Simulation summary

Crystal  Symmetry  Case  Functional  Remark  Result
clean Si(001)-2×1  -  band of the Si-H stretch of SiH bonded to two Cl and Ge (one mode per cell) at the reacting site after the step SiH2Cl2(g) → SiHCl2* + H* (at the two atoms of one dimer (bare Ge and bare Ge)), 2.4 nm² cell  rev-vdW-DF2  the product may have lower forms  ν̃_harm 2124 1/cm
m-HfO₂  -  Si(Hf)–Si(Hf) complex, charge -2, C1 symmetry, local vibrational mode: the highest of 2, mainly a stretch of O-Si  r²SCAN  its lab check passed, but had no case like this  ν_harm 910 1/cm; harmonic frequency with ³⁰Si replacing ²⁸Si at both Si sites of the defect 905 1/cm; harmonic LVM frequency with one ¹⁶O located 1.66 Å from the defect Si replaced by ¹⁸O 876 1/cm
alpha-cristobalite SiO₂ (101) surface carrying 4.9 × 10¹⁴ single silanols/cm²  -  band of the O-H stretch of OH bonded to Si (2 modes per cell) at the reacting site before the step O-H* + Mo(NtBu)2(NMe2)2 → O-Mo(NtBu)2(NMe2)* + HNMe2, simulation cell of 1.6 nm²  rev-vdW-DF2  such values missed their lab check in r2SCAN+rVV10  harmonic freq. (intensity-weighted avg.) 3622 1/cm
H-terminated 4H-SiC(0001) (one H per surface Si atom)  -  band of the bend of SiH bonded to three C (10 modes per cell) at the reacting site before the step Si-H* + HfCl4 → Si-HfCl3* + HCl, simulation cell of 1.0 nm²  GGA-PBEsol  -  harmonic freq. (intensity-weighted avg.) 733 1/cm
gaseous ScOBr⁻  -  doublet, anion of: bromooxoscandium  ωB97X-D3(BJ)  -  ω_1 (harmonic, 3 modes in ascending order) 139 1/cm; ω_2 (harmonic, 3 modes in ascending order) 260 1/cm; ω_3 (harmonic, 3 modes in ascending order) 946 1/cm
β-Si₃N₄(0001) with NH₂ and NH coverages of 6.0 and 6.0 nm⁻²  -  band of the antisymmetric N-H stretch of hydrogen-bonded NH2 bonded to N (mixed with the N-H stretch of NH bonded to Mo and N; one mode per cell) at the reacting site after the step N-MoF5* + N2H4 → N-MoF4(NHNH2)* + HF (earlier: MoF6 binds at N-H and loses F as HF; one surface proton had also moved), simulation cell of 1.5 nm²  rev-vdW-DF2  such values missed their lab check in r2SCAN+rVV10; the product may have lower forms  ν̃_harm 3415 1/cm
hydroxylated α-Al₂O₃(0001) with a bridging OH density of 15.3 nm⁻²  -  band of the bend of OH bonded to two Al and Hf (the 3rd highest in wavenumber of 3 such; one mode per cell) at the reacting site after the step O-H* + O-HfCl3* → (O)2HfCl2* + HCl (earlier: HfCl4 binds at O-H and loses Cl as HCl), simulation cell of 1.4 nm²  r²SCAN+rVV10  such values missed their lab check in r2SCAN+rVV10; the product may have lower forms  ν̃_harm 742 1/cm
Ge(100)-(2×1) with the dangling bond of each dimer atom saturated by H  -  gain peak (mostly the N-C stretch of CH2 bonded to C and N) in the infrared difference spectrum (after less before, reacting groups only, field normal to the surface, 20 cm-1 line width) of the step Ge-H* + Hf(NEtMe)4 → Ge-Hf(NEtMe)3* + HNEtMe, simulation cell of 1.3 nm²  r²SCAN+rVV10  the product may have lower forms  ν̃_harm 1175 1/cm
bixbyite In2O3  Ia-3  interstitial O, charge +2, C1 symmetry, local vibrational mode: the highest of 2  PBEsol at r²SCAN's lattice  its lab check passed, but had no case like this  ν_harm 886 1/cm
zincite (ZnO)  -  Hᵢ–S(O) complex, charge +1, Cs symmetry, local vibrational mode: the 2nd highest of 4 found about its light atoms, a bend or wag of H across its bond to O  HSE06 at r²SCAN's lattice  further local modes may be missing  ν_harm 907 1/cm
gaseous SnH2I⁺  -  singlet, cation of: dihydridoiodotin  ωB97X-D3(BJ)  -  ω_1 (harmonic, 6 modes in ascending order) 269 1/cm; ω_2 (harmonic, 6 modes in ascending order) 420 1/cm; ω_3 (harmonic, 6 modes in ascending order) 540 1/cm; ω_4 (harmonic, 6 modes in ascending order) 673 1/cm; ω_5 (harmonic, 6 modes in ascending order) 2054 1/cm; ω_6 (harmonic, 6 modes in ascending order) 2082 1/cm